Simulation summary

Na2YRhO4 [P2/m] by r²SCAN => m_e* (DOS) 3.0 m₀, N_c at 300 K 1.3e+20 cm⁻³, ΔE to next CB 0.76 eV, effective mass of holes 2.4 m₀, valence band DOS mass 3.7 m₀, N_v at 300 K 1.8e+20 cm⁻³